DFT results

Compound & Symmetry & Case & Functional & Remark & Ionization potential (IP) [eV] \\
\hline
Ga$_2$InPAs$_2$ & P3m1, No. 156 & (11-20)-oriented surface, 6.1 Å film & PBE+D3(BJ) & - & 5.09 \\
tantala (Ta$_2$O$_5$) & Cmmm, No. 65 & (010)-oriented surface, 6.5 Å film & DFT (PBEsol) & - & 5.65 \\
CdI2-type hafnium disulfide & - & isolated sheet, 3 layers & LAK & - & 6.80 \\
Si$_3$H & - & isolated sheet, with Br for the outermost H & vdW-DF2 & - & 5.42 \\
antimony(III) telluride (Sb$_2$Te$_3$) & R-3m, No. 166 & isolated sheet, 1 layer & PBEsol+D3(BJ) & - & 4.96 \\
1T-SnSe2 & P-3m1 & sheet, 4 layers & r2SCAN+rVV10 & - & 6.18 \\
AlIn$_2$P$_3$ & I-4m2, No. 119 & (100)-oriented surface, 6.1 Å film & DFT-LDA & - & 5.49 \\
half-Heusler NiTiSi & - & (110)-oriented surface, 7.9 Å film & r2SCAN meta-GGA & - & 4.20 \\
lithium orthoantimonate (Li$_3$SbO$_4$) & I4/mmm, No. 139 & (100)-oriented surface, 10.4 Å film & DFT (PBEsol) & - & 5.81 \\
Cd4S3Se & Cm & (010) surface, 8.5 Å film & DFT (PBE) & - & 6.03 \\
CuPt-ordered Ga2PAs & R3m & (11-20) surface, 6.0 Å film & WC & - & 5.24 \\
chromium tantalate (CrTaO$_4$) & I4$_1$md, No. 109 & (110)-oriented surface, 7.0 Å film & DFT (PBEsol) & - & 6.04 \\
Al$_3$AsSb$_2$ & Imm2, No. 44 & (010)-oriented surface, 12.7 Å film & DFT (PBEsol) & - & 4.92 \\
ordered Hf$_{0.25}$Zr$_{0.75}$Se$_2$ & P-3m1, No. 164 & isolated sheet, 3 layers & PBE+D3(BJ) & - & 5.49 \\
diamond cubic silicon & - & (001)-oriented surface, 16.3 Å film, hydrogen-capped & DFT-LDA & - & 4.98 \\
ZrPCl & P3m1, No. 156 & isolated sheet, 1 layer & PBE+D3(BJ) & doubtful & 5.80 \\